DFT results

1. SrLa5N6 [C2/m]: r2SCAN formation energy -1.34 eV/atom
2. YCuAg [P21/c]: r2SCAN formation energy -0.26 eV/atom